Calculated properties

1. substitutional Al on Sc sites at the Al3Sc(111)/TiN(111) interface (Ti-terminated TiN), interface supercell with 1:4 surface cells, twist 0°, TiN strain components -3.4% and -3.4%, 1 antisite atom per 0.87 nm²: DFT-r2SCAN (remark: not checked against measurements; an idealized interface, with no sites tried inside the TiN; the conductor would break within itself first) free-surface segregation energy from a substitutional site in bulk Al3Sc (negative if bound) (antisite atom on the TiN fracture surface) -0.08 eV
2. Si substituting for Al at the coincidence interface of Al3Sc(111) with two sheets of graphene, 0.87 nm² per solute atom, 3:16 coincidence of surface unit cells, 30° in-plane rotation, strain in graphene of 1.8% and 1.8%: r2SCAN+rVV10 (remark: not checked against measurements; an idealized interface, with no sites tried inside the graphene) surface segregation energy of a substitutional solute from bulk Al3Sc onto the Al3Sc fracture surface (< 0 when bound) -0.53 eV